Compound & Case & Method & Remark & Result \\
\hline
5-layer stack of WS2 in AbA CaC AbA BaB AbA stacking & sites lettered from the bottom, anions in capitals & HSE06 on r²SCAN+rVV10 geometries & not checked against measurements & site-averaged electrostatic potential difference φ_2 − φ_1 (layers indexed bottom to top) 54.5 mV; site-averaged electrostatic potential difference φ_3 − φ_2 (layers indexed bottom to top) -49.4 mV; site-averaged electrostatic potential difference φ_4 − φ_3 (layers indexed bottom to top) -0.7 mV; site-averaged electrostatic potential difference φ_5 − φ_4 (layers indexed bottom to top) -6.2 mV \\
4-layer MoS₂ film with an AbA/BcB/AbA/BaB stacking sequence & sites lettered from the bottom, anions in capitals & rev-vdW-DF2 & not checked against measurements & site-averaged electrostatic potential difference φ_2 − φ_1 (layers indexed bottom to top) -51.2 mV; site-averaged electrostatic potential difference φ_3 − φ_2 (layers indexed bottom to top) 60.0 mV; site-averaged electrostatic potential difference φ_4 − φ_3 (layers indexed bottom to top) -9.0 mV \\
a 3-layer stack of WSe2 in AbA BcB AbA stacking & sites lettered from the bottom, anions in capitals & HSE06 on r²SCAN+rVV10 geometries & not checked against measurements & site-averaged electrostatic potential difference φ_2 − φ_1 (layers indexed bottom to top) -35.8 mV; site-averaged electrostatic potential difference φ_3 − φ_2 (layers indexed bottom to top) 35.8 mV \\
5-layer stack of BN in Ab Ca Ab Ba Ac stacking & sites lettered from the bottom, anions in capitals & rev-vdW-DF2 with spin-orbit coupling & not checked against measurements & site-averaged electrostatic potential difference φ_2 − φ_1 (layers indexed bottom to top) -103.1 mV; site-averaged electrostatic potential difference φ_3 − φ_2 (layers indexed bottom to top) 136.0 mV; site-averaged electrostatic potential difference φ_4 − φ_3 (layers indexed bottom to top) 5.2 mV; site-averaged electrostatic potential difference φ_5 − φ_4 (layers indexed bottom to top) 105.1 mV \\